Task: estimate the r²SCAN result for Mg2Ta2Ir3 (R-3m).
Answer: density of states within about 0.4 eV of the Fermi level 0.341 states/eV per atom

Q: What does r²SCAN give for NiCu2Si(100) surface (I-4m2) (5.4 Å slab)?
A: The work function is 4.78 eV.

Q: What does HSE give for ordered Hg0.25Zn0.75Te(010) surface (Cm) (6.5 Å slab)?
A: The ionization energy is 5.65 eV.

Q: What does LDA give for Pd substituting for Au in Ni2AuSn4 (R-3m) (1 in 4) (remark: doubtful: it includes the strain energy of another functional's geometry)?
A: The substitution energy is -0.59 eV.

Q: What does HSE give for the Bi_Mg^{0} defect in Na3Mg2BiO6 (C2/m) (periodic cell with 36 atoms)?
A: The computed widest gap near the Fermi level is 1.664 eV, the computed gap between filled and empty levels is 0.973 eV, the net spin moment of the cell is 1 μB and the largest spin moment on one atom is 0.160 μB.

Task: estimate the GGA-PBEsol result for the (0001) surface of NbCo2Ni (R-3m) (18.5 Å film).
Answer: net magnetic moment 0.23 μB/atom

Task: estimate the r²SCAN result for YHfSb (P4/nmm).
Answer: formation energy -0.86 eV/atom

Q: What does r²SCAN give for the (001) surface of WInO4 (P21/c) (10.6 Å film)?
A: The ionization energy is 6.21 eV.

Q: What does r²SCAN give for Ni2SnSb(001) surface (Pmmn) (13.5 Å slab)?
A: The computed band gap is 0.00 eV.

Task: estimate the TASK result for WMoSSe3 (Pmc21).
Answer: mean electron effective mass 0.71 m_e

Task: estimate the r²SCAN result for Al5GaAsP5 (R3).
Answer: volume 20.8 Å³/atom

Task: estimate the GGA-PBEsol result for ordered Cu2CoSi0.5Ge0.5O5 (Cm).
Answer: density of states within about 0.4 eV of the Fermi level 0.567 states/eV per atom, spin polarisation near the Fermi level -35.33 % and largest spin moment on one atom 2.480 μB